According to G0W0@r2SCAN, with the vacuum from r2SCAN, the (010) surface plane of orthorhombic MgZn2O3 (Imm2) (against: water) has an ionisation energy by G0W0 of 7.84 eV and an electron affinity by G0W0 of 4.00 eV.